Calculated properties

LiScAlNbO$_{6}$ (Pm, monoclinic)
functional: MACE-MPA-0+D3(BJ) (machine-learned potential)
V/N: 12.3 Å³ per atom

Ta$_{3}$NbNi$_{8}$ (P3m1, trigonal)
functional: GGA-PBEsol
V/N: 12.5 Å³ per atom

ScAl$_{2}$Sb$_{3}$ (P$\bar{6}$m2, hexagonal)
functional: GGA-PBEsol
V/N: 23.7 Å³ per atom

Hg$_{3}$S$_{2}$Se (P3m1, trigonal)
functional: PET-MAD-S 1.6 (machine-learned potential)
V/N: 27.3 Å³ per atom